At the r²SCAN+rVV10 level, C9H10HoN3O9 in P-1 shows a stiffness matrix element C24 of -2.3 GPa, a stiffness matrix element C25 of -2.5 GPa, a stiffness matrix element C26 of 15.1 GPa, a stiffness matrix element C34 of 0.3 GPa, a stiffness matrix element C35 of -5.3 GPa and a stiffness matrix element C36 of 6.6 GPa.

At the r²SCAN+rVV10 level, La6AlTe5 in #12 shows a resistivity × MFP, worst axis of 27.3 ×10⁻¹⁶ Ω m².

According to r²SCAN+U, MnVO4 in #63 has a theoretical smallest direct band-gap energy Eg,dir of 0.45 eV.

At the r2SCAN level, ordered In0.625Ga0.375 in #65 shows an absorption cross section per unit volume of a small sphere in water from 400 to 700 nm of 2.9 μm²/μm³ and an absorption cross section per unit volume of a small sphere in water from 700 to 1350 nm of 0.72 μm²/μm³.

According to r2SCAN, FePd5Au6 in #71 has a resistivity × MFP, worst axis of 15.1 ×10⁻¹⁶ Ω m² and a transport spin polarisation of 58 %.

According to r2SCAN, CuScSnS4 in #74 has a hole effective mass along a of 0.57 m_e, a hole mass parallel to the c-axis of 0.90 m_e and a hole mass along the b-axis of 1.4 m_e.

According to r2SCAN, YB12H12 in #15 has a hole effective mass along a of 2.4 m_e and a hole mass along the b-axis of 28 m_e.

According to r²SCAN shifted to the HSE06 gap, GeIrSe in #4 has a refractive index at 589 nm for light polarized at 30° to a of 4.38, a 589 nm refractive index for polarization 54° off the c-axis of 4.62 and a refractive index for 589 nm light polarised parallel to the b-axis of 4.70.

At the r2SCAN level, Na3V5Se10 in P1 shows a mean atomic volume of 22.4 A^3/atom.

At the r2SCAN level, MnFePt2 in P4/mmm shows a bulk modulus B of 196 GPa.

According to r2SCAN, Fe7Zn in #225 has a CIELAB lightness of 81, a CIELAB red-green coordinate a* of -1, a color parameter b* of 6 and a C* value in CIELAB color space of 6.

According to r2SCAN, Ni2FeGe in P21/m has a mean Ni Bader volume of 11.1 Å3, a mean Fe Bader volume of 10.6 Å3 and a mean Ge Bader volume of 13.4 Å3.

According to r2SCAN, Cs7Au5O2 in Immm has a stiffness matrix element C44 of 9.6 GPa, a stiffness matrix element C55 of 5.4 GPa and a stiffness matrix element C66 of 6.4 GPa.

According to r2SCAN, ScCu2P2 in #164 has an interband ε2 at 3 eV of 12 and an interband ε2 at 5 eV of 6.3.

At the r2SCAN level, Sr2ZnReO6 in #14 shows a Vzz(Sr) of -3.73 ×10²¹ V/m², a ηQ(Sr) of 0.64, a size of the Sr NMR quadrupolar coupling CQ of 27.5 MHz, a maximum strontium nuclear quadrupole resonance (NQR) frequency of 4.43 MHz, a Vzz(Zn) of 2.34 ×10²¹ V/m² and a ηQ(Zn) of 0.49.

According to r²SCAN+rVV10 shifted to the HSE06 gap, Cs3RbZn2Cl8 in P-3m1 has an index of refraction at 589 nm for light polarized perpendicular to the c-axis of 1.62 and a RI at 589 nm (along c) of 1.66.

At the r2SCAN level, SrRuZn2Ga in #123 shows a mean atomic volume of 22.0 A^3/atom.

According to r2SCAN, PdIn6Sn2 in #38 has a Pd 4d electron count per atom (filled states) of 9.3, an occupied Pd 4d band centre relative to EF of -3.60 eV, an In 5s electron count per atom (filled states) of 1.2, an occupied In 5s band centre relative to EF of -4.98 eV, an In 5p electron count per atom (filled states) of 1.8 and an occupied In 5p band centre relative to EF of -3.71 eV.

At the r2SCAN level, La2RhPtP2 in #187 shows a CIELAB lightness of 66, a CIELAB red-green coordinate a* of 10, a color parameter b* of -7 and a C* value in CIELAB color space of 12.

According to r2SCAN, Cr4Rh3Ir2 in #12 has a Cr 3d electron count per atom (filled states) of 4.9, an occupied Cr 3d band centre relative to EF of -2.03 eV, a Rh 4d electron count per atom (filled states) of 8.2, an occupied Rh 4d band centre relative to EF of -2.97 eV, an Ir 5d electron count per atom (filled states) of 7.9 and an occupied Ir 5d band centre relative to EF of -3.25 eV.

At the r2SCAN level, MgAg4Bi in #216 shows an interband ε2 at 3 eV of 13 and an interband ε2 at 5 eV of 3.8.

According to r2SCAN, Nb4C2PS in #187 has a hyperbolic bandwidth of 0.00 eV and an average interband ε₂ between 800 and 2500 nm of 48.

According to r²SCAN+U shifted to the HSE06 gap, K2WCl2F4 in #12 has a theoretical onset–gap separation (E_onset − E_gap) of 1.44 eV, a photon energy hν at the 10 per micron onset of direct absorption of 5.95 eV, an absorption coefficient at 589 nm from direct transitions of 0.00 per μm and a maximum theoretical PV efficiency for a 0.5-micrometer-thick absorber (direct absorption only) of 0.8 %.

According to r²SCAN+rVV10, La6PtBi2 in #189 has a heat of formation of -0.88 eV/atom.

According to r²SCAN+rVV10, K3Bi3MnSe8 in #166 has a ⟨q_Bader⟩(K) of 0.80 e, a ⟨q_Bader⟩(Bi) of 1.17 e, a ⟨q_Bader⟩(Mn) of 1.21 e and a ⟨q_Bader⟩(Se) of -0.89 e.

According to r²SCAN+rVV10 shifted to the HSE06 gap, C13H11Cl2NO2S in P-1 has a 589 nm refractive index for polarization 41° off the c-axis of 1.64, a n(589 nm) at 53° from the b axis of 1.89 and a refractive index at 589 nm for light polarized at 15° to a of 2.01.

According to r2SCAN, Ni2PdPt in #65 has an interband ε2 at 0.5 eV of 123, an interband ε2 at 0.75 eV of 60, an interband ε2 at 1 eV of 42, an interband ε2 at 1.25 eV of 34, an interband ε2 at 1.5 eV of 30 and an interband ε2 at 2 eV of 20.

At the r²SCAN+rVV10 level, Y4GaPTe2 in #10 (remark: metallic, and in good metals electrons carry most of the heat) shows a bulk-to-shear modulus ratio of 1.63, a longitudinal sound velocity vL of 4.74 km/s, a transverse sound velocity of 2.75 km/s, a mean acoustic wave velocity of 3.06 km/s, a TD of 305 K and a theoretical minimum κL of 0.64 W m-1 K-1.

At the r2SCAN level, SrPtIn5 in #123 shows an electronic DOS at the Fermi energy of 0.33 per eV per atom.

At the r²SCAN+rVV10 level, C24H22CoN8O4S2 in #2 shows a heat of formation of -0.16 eV/atom.

At the r2SCAN level, GdRh4Cd in #216 shows a Cd 4d electron count per atom (filled states) of 9.9 and an occupied Cd 4d band centre relative to EF of -8.84 eV.

At the HSE06 level, Ac3PaP2N8 in #164 shows a theoretical smallest direct band-gap energy Eg,dir of 3.06 eV, a theoretical Eg^SOC of 2.89 eV and a theoretical minimum direct band gap with spin-orbit coupling of 2.91 eV.